{"formula": "M-phase (P21/c) ZrO2 (001) film with 6 layers of metal ions and vacuum on both sides", "case": "2×1 lateral cell (54 Å²), no adsorbates, 1 substitutional Hf at Zr sites, dopants in the subsurface cation layer", "xc": "r²SCAN+rVV10", "remark": "not checked against measurements; the k-mesh can miss a band edge", "E_vac − E_VBM at the surface closest to the dopants [eV]": 8.12, "VBM depth below the far-side vacuum level [eV]": 8.10, "EA (surface nearest the dopants) [eV]": 3.86, "depth of the conduction band minimum below the vacuum level of the far face [eV]": 3.84, "computed Eg (counting any surface states) [eV]": 4.26}